Simulation summary

[ωB97M-V/SMD//B3LYP-D4] Ge(GeH3)2(OH)-GeH3/H2O etch reaction (germanium cluster model, Ge-Ge bond breaking, H3PO4-assisted, aqueous), adduct-free direct pathway, 1 M etchant, 3 added explicit waters (remark: this method missed its lab check; ωB97M-V's barriers for Ge and SiGe are far above those from measured etch rates): Gibbs energy of activation at 25 °C taken as the largest increase from the reactants or any preceding minimum = 144.3 kJ mol⁻¹, lg(k/s⁻¹) per bond from Eyring theory at 25 °C and c(etchant) = 1 mol/L = -12.5, log10 of the bimolecular Eyring rate constant per bond (L mol⁻¹ s⁻¹, 25 °C, dilute limit) = -12.5
[ωB97M-V//ωB97X-D3(BJ)] gaseous Cr(CO)5(PH3), name: pentacarbonyl(phosphine)chromium (remark: not checked against measurements; the double hybrid and the other functionals disagree): IP_vert = 7.75 eV